WC predicts that CuAu-I-type PtMn ((110) plane strained biaxially by +0.75%) has a net magnetic moment μ of 0.00 Bohr magnetons per atom. MACE-MPA-0 (machine-learned potential) gives KLu2NbO6 (R3, rhombohedral) a formation energy of -3.16 eV per atom. r²SCAN gives Cd3HgS3Se (Pm, monoclinic) a hole effective mass (harmonic mean over directions) of 0.266 m₀. r²SCAN predicts that TaNi5 (P-62m, hexagonal) (under uniaxial strain of -3% in the [0001] direction) has a lattice parameter a of 4.471 Å, a unit-cell edge length c of 3.936 Å, a ρ of 11.56 g/cm^3, a mean nearest-neighbour (NN) spacing of 2.453 Å, a distance from nickel to the closest atom in its first coordination shell of 2.434 Å and a maximum first-shell Ni–neighbour separation r_max of 2.795 Å. PBEsol predicts that Na2LiInI4 (I4/mmm, tetragonal) (remark: without LO-TO splitting) has a highest phonon wavenumber at q = 0 (without LO–TO splitting) of 251 cm-1. LDA gives Ge4S2SeTe (Cm) a ΘD (elastic) of 256.2 K. GW (G0W0@r2SCAN) predicts that MgCd5S2Te4 (P3m1, trigonal) (P = 3 GPa) has a calculated band gap of 1.24 eV. PBEsol gives HgZn4Se4Te (Imm2) an average electron effective mass of 0.05 m₀. SevenNet-0 (machine-learned potential) gives Ba3SnTi2O9 (P-3m1, trigonal) a formation energy of -2.84 eV per atom. PBEsol predicts that PbSn2HgTe4 (P2/m) has an average DOS within approximately ±0.4 eV of the Fermi level of 0.354 states/eV per atom, a Hill-averaged shear modulus GH of 14.43 GPa, a modulus of elasticity (Hill average) of 39.29 GPa, a polycrystalline Poisson's ratio ν (Hill average) of 0.362, an isotropic aggregate VP of 2.914 km s⁻¹ and a transverse wave speed cT in a polycrystalline solid of 1.356 km s⁻¹. PET-OMat-S (machine-learned potential) predicts that VMoC (P31m) has a formation energy of -0.37 eV per atom. HSE06 predicts that Hf2PbSiO8 (Cmm2, orthorhombic) has a ρ of 8.721 g/cm^3, a mean nearest-neighbour (NN) spacing of 1.918 Å, a lattice parameter a of 6.617 Å, a b lattice parameter of 6.652 Å, a unit-cell edge length c of 6.232 Å and an average Pb-site bond length (6 nearest neighbors) of 2.148 Å. r2SCAN+D3(BJ) predicts that FeCoS2 (P-4m2, tetragonal) has a ρ of 4.802 g/cm^3, a mean nearest-neighbour (NN) spacing of 2.147 Å, an average distance from Fe to its 4 nearest neighbors of 2.147 Å and an average distance from Co to its 4 nearest neighbors of 2.147 Å. optB86b-vdW gives Au3Cu (Pm-3m) (remark: without LO-TO splitting) a highest phonon wavenumber at q = 0 (without LO–TO splitting) of 161 cm-1. HSE06 predicts that SrMgHgN2 (I4mm, tetragonal) has a formation energy of -0.09 eV per atom. LDA gives MoW3Te8 (P-6m2, hexagonal) (remark: doubtful: it includes the strain energy of another functional's geometry) an energy of mixing ΔE_mix (reference states: MoTe2 and WTe2, both in space group P-6m2) of -0.909 meV atom⁻¹.